Computed values

[DFT-PBE] ordered Ge0.5Si2.5N4 in No. 6, neutral vacancy on the Si sublattice (site 3 of 5), 28-site supercell: average outward movement of the atoms coordinating the defect site = 0.107 Å, displacement d_max of the most displaced host atom = 0.185 Å
[DFT-PBE] Ba2LaNbO6(010) surface in No. 12, 9.2 Å thick: theoretical band gap E_g = 2.06 eV
[optB88-vdW] graphite (C) in P63/mmc, sheet, 1 layer (remark: doubtful): cleavage energy E_cl = 0.46 J m⁻²
[vdW-DF-C09] ordered AlP0.5As0.5(11-20) surface in No. 156, 11.9 Å thick (remark: doubtful: it includes the strain energy of another functional's geometry): surface energy σ = 0.98 J m⁻²